Calculated properties

At the ωB97M-V//r2SCAN+rVV10 level, the reaction Ga(acac)* + F* + Hacac(g) → Ga(acac)2* + HF(g) at the added Ga atom (originally bonded to 6 F) on (01-12) GaF₃ with one additional GaF₃ unit (2.01 nm² cell) (remark: not checked against measurements; a state may be metastable) shows a reaction energy of the ligand's uptake of -0.88 eV.

According to optB88-vdW//r2SCAN+rVV10, the reaction Ru(PhEt)(Et-chd) → Ru(PhEt)* + Et-chd (Ru(PhEt)(Et-chd) = (1-ethyl-1,4-cyclohexadiene)(ethylbenzene)ruthenium) on Si(100)-(2×1), with one H on each dimer atom (1.18 nm² cell) (remark: r2SCAN+rVV10 missed its lab check on barriers; a lower path may exist; from a constrained structure, not a true saddle) has a reaction barrier from the adsorbed state of 0.37 eV and a transition-state energy relative to the separated reactants of -0.49 eV.

At the r2SCAN meta-GGA level, an O atom (of a hydroxyl; neighbours Ga at 1.92 Å (which has 4 O), In at 2.22 Å (6 O); H at 0.975 Å; 0.97 Å from the defect) at interstitial H (charge -1; as a hydroxyl; nearest metals Ga at 2.4 Å, Zn at 2.7 Å, In at 2.7 Å, Ga at 2.9 Å and Ga at 3.0 Å) in amorphous InGaZnO4 (remark: not checked against measurements; a learned potential made the glass; metals trap two of the electrons, and in HSE06 such forms are almost never as stable as charge +1; includes a lasting rearrangement of the glass; without the cell's charged background, about 0.2 eV higher per unit of positive charge; with the core hole its sign may differ) shows an initial-state chemical shift of the O 1s binding energy from its mean in the defect-free film of 0.84 eV and an initial-state ΔBE(O 1s) vs. the same atom without the defect of 0.60 eV.

According to r2SCAN+rVV10, ZrO₂ with the monoclinic P21/c structure and dual cation substitution by La (6.25%) and Nb (6.25%) (clamped to the polar phase's (001) plane at 0% biaxial strain, in its own lowest orientation, one quasi-random Zr28La2Nb2O64 cell) has an average Bader charge per La atom of 2.14 e, an average Bader charge per Zr atom of 2.68 e, an average Bader charge per Nb atom of 2.87 e and an average Bader charge per O atom of -1.33 e.

At the B2GP-PLYP-D3(BJ)//ωB97X-D3(BJ) level, the dissociative attachment process e + Si(CF₃)F₂ → F⁻ + Si(CF₃)F in the gas phase (remark: not checked against measurements) shows a 0 K thermochemical threshold energy of 1.67 eV.

At the r2SCAN meta-GGA level, titanium on a nickel site at an antiphase domain boundary lying on (110) in cubic AlNi in No. 221 (with a shift of 1/2[1-11], after sliding sideways from the ideal structure) shows a nearest-neighbor distance of Ti on the site nearest the fault plane of 2.487 Å, a Q_Bader(Ti), far from the fault of 0.83 e, a Ti nearest-neighbour distance far from the fault plane of 2.592 Å and a relaxation volume Ω_rel in the bulk-like region distant from the fault of 9.6 Å3.

At the RPBE//r2SCAN+rVV10 level, the reaction Sn* + HfCl4(g) → [1 Hf in Sn's place]* + SnCl4(g) at a top Sn atom (originally bonded to 5 O) on adsorbate-free rutile-type SnO₂(110) (1.29 nm² cell) (remark: not checked against measurements; sensitive to the slab's thickness) shows a conversion-step reaction energy (negative = exothermic) of -0.93 eV.

At the RPBE on rescaled r2SCAN geometries level, an added oxygen atom in amorphous Ru₅₀Ta₅₀ (in one cell, at the highest saddle of the easiest endless path, with nearby atoms Ta 2.00, Ta 2.00, Ta 2.02 Å away, without zero-point energy) (remark: not checked against measurements; for H in metallic glasses such barriers are mostly above the measured ones; a learned potential made the glass) shows a permeation activation energy (per atom, referenced to gas-phase triplet O₂) of -1.39 eV and an activation barrier for diffusion of 1.34 eV.

According to RPBE on r2SCAN+rVV10 geometries, one Au atom on free-standing monolayer 1H-MoS2 with Re in place of one Mo (remark: the same calculation in r2SCAN+rVV10 missed its lab check) has a depth of the deepest binding site below the free-atom energy (positive if bound) of 0.88 eV, an energy at the penetration transition state, referenced to the free atom of 5.33 eV, a ΔE at the most stable site, relative to an adatom on the defect-free sheet of -0.55 eV and a transition-state energy for passing through the sheet, relative to an adatom on the pristine sheet of 5.66 eV.

According to ωB97M-V//ωB97X-D3(BJ), the gas-phase dissociation Et2S2⁻ → CH3CH2SSCH2⁻ + CH3 (parent molecule: diethyl disulfide) (remark: not checked against measurements) has an E_diss at 0 K of 2.24 eV.

At the harmonic transition-state theory on RPBE//rev-vdW-DF2 level, CHC(C)OH(ads) → CHC(C)O(ads) + H(ads) on the Rh(211) surface shows a log10 of the rate constant of the forward reaction in s⁻¹ at 200 °C of 6.1, a log10 of the rate constant of the forward reaction in s⁻¹ at 300 °C of 7.3, a log10 of the rate constant of the forward reaction in s⁻¹ at 400 °C of 8.1 and a base-10 logarithm of the per-site reverse rate constant in s⁻¹ at 300 °C and unit coverages of 6.5.

According to ωB97M-V//ωB97X-D3(BJ), the gas-phase ion-pair formation e⁻ + ZnMe(CF3) → ZnMe⁺ + CF3⁻ + e⁻ (remark: not checked against measurements) has a 0 K thermochemical threshold energy of 8.70 eV.

According to DD-r2SCAN, beryllium substituting for carbon (Be_C) in 4H-SiC in No. 186 (on the quasi-cubic site of C, net spin 1 μB at charge -1 and 0 μB at charge -2) (remark: the same atoms are lower as another defect; from an extrapolated curve; such barriers missed their lab check, and real ones can be far lower) has a classical hole capture barrier at charge -2 from the configuration coordinate diagram of 2.34 eV.

According to HSE06 hybrid DFT, a zirconium vacancy (V_Zr) in baddeleyite (ZrO₂) (net spin 0 μB at charge -2 and 1 μB at charge -3, in a metastable form at charge -2) (remark: one charge is never the lowest (negative U); one vibration describes it poorly; such values missed their lab check) has a ħω_eff, charge state q = -2, along the -2/-3 configuration coordinate of 50 meV and a ħω_eff, charge state q = -3, along the -2/-3 configuration coordinate of 30 meV.

At the rev-vdW-DF2 level, a 3-atom Mo cluster on bare Si0.5Ge0.5(100), with buckled dimers (p(2×2)) (lowest form found, unreacted with the surface) (remark: the same calculation in r2SCAN+rVV10 missed its lab check; may include a change of the surface itself; an atom lies within the surface; rests on an intact structure that is metastable against reacting with the surface) shows an E_b = [n E_adatom/slab − E_cluster/slab − (n − 1) E_slab]/n of 0.77 eV, an E_detach (one atom to an isolated adatom) of 1.28 eV, an energy per atom relative to the bulk metal of 1.50 eV and an average binding energy per atom of the supported cluster, free-atom reference (positive = bound) of 5.26 eV.

At the HSE06 hybrid DFT level, V_O defect in the interface region of a-HfO₂ on a-In₃GaZn₂O₈ (4.4 Å into the amorphous HfO2 from interface 1, at a site bonded to 3 Hf) (remark: one site in one model) shows a net spin magnetic moment in charge state 0 of 0.00 μ_B and a shortest Hf-Hf distance across the vacancy in charge state 0 of 3.21 Å.